Simulation summary

Compound & Space group & Case & Method & d_min(Li–N), q = -2 [angstrom] & Δr(Li) from the lattice site, q = -2 [angstrom] \\
\hline
Al₇BN₈ & Cm & Li-on-B substitution (LiB), atomically ordered alloy & HSE06 & 2.04 & 0.07 \\